Simulation summary

1. O hopping along Si⁰-Si²⁺-O at a Si(001)/SiO2 interface, model B (entry 31: Si-Si 2.34 Å, Si-O-Si 143°) at +2.0% strain with charge -1: r²SCAN (VASP, relaxed, test path: True) site energy difference (final site minus initial site) 5.16 eV, migration barrier E_m 5.26 eV
2. B migration along Si²⁺-O-Si³⁺ at a rough Si(001)/SiO₂ interface under +6.0% strain (across site 30, Si-O-Si angle 171°): r²SCAN (CP2K, on a learned potential's structure) site energy difference (final site minus initial site) 0.351 eV, migration barrier E_m 0.932 eV
3. C migration along O-Si⁴⁺-O at the Si(001)/SiO₂ interface under -2.5% strain (model A, around site 31, Si-O-Si angles 161° and 148°): HSE06 (CP2K, on a learned potential's structure) site energy difference (final site minus initial site) -0.824 eV, migration barrier E_m 1.83 eV